When the reaction H2O* + O* → 2 OH* on Ni/Si-terminated NiSi(010) (axes b < a < c) is calculated with rev-vdW-DF2, the r(O···H) of the scissile bond in the transition structure is 1.21 angstrom, the H–O distance in the transition state, forming bond is 1.28 angstrom, the absolute value of the transition-state imaginary frequency, frozen slab is 828 1/cm, the Bader charge on the adsorbate in the transition state (net) is -1.65 e and the ZPE correction to Ea,fwd is -0.07 eV.
When an In atom (neighbours O at 2.09, 2.11, 2.11, 2.14 and 2.22 Å; nearest metal Zn at 3.15 Å; 2.44 Å from the defect) at an O vacancy (charge +1; the missing O was bonded to 2 In, 1 Ga and 1 Zn; nearest metals In at 2.4 Å, In at 2.4 Å, Zn at 2.5 Å, Ga at 2.7 Å and Ga at 3.2 Å) in amorphous phase of In-Ga-Zn-O with 2:1:3 cation stoichiometry is calculated with r²SCAN (remark: not checked against measurements; a learned potential made the glass; it may ionize in a larger cell; this method's Ga and In couplings were 30 to 70% too small in two measured radicals; the isotropic part lacks core polarization; this form is never the stable one in HSE06), the isotropic part of the ¹¹⁵In hyperfine tensor is 180 MHz, the ¹¹⁵In hyperfine coupling tensor principal component (smallest in magnitude) is 176 MHz, the ¹¹⁵In hyperfine coupling tensor principal component (intermediate in magnitude) is 176 MHz and the strongest principal hyperfine coupling to the indium-115 nucleus is 188 MHz.
When the dissociation of adsorbed SiH3Br into adsorbed SiH2Br and H on Mo(110) is calculated with RPBE//rev-vdW-DF2 (remark: it probably has a faster way to split; no saddle was found on the path), the Ea along the proposed path (from the adsorbed reactant) is 0.00 eV and the maximum energy along the proposed reaction path, relative to the gas-phase reactant is -1.83 eV.
We ran r2SCAN + dilute-defect thermodynamics with r2SCAN vibrations on interstitial Si in CoSi in P213 (in an open site, not as a dumbbell, lowest such form found) (remark: not checked against measurements; the vibrations' electronic state is unsure) and found that its log10 ceq (per lattice site) at 400 °C, stoichiometric composition is -48.0, its log₁₀ of the thermal-equilibrium defect concentration per lattice site at 400 °C for an 0.2 at.% Co excess is -50.7 and its log₁₀ of the thermal-equilibrium defect concentration per lattice site at 400 °C for an 0.2 at.% Si excess is -42.8.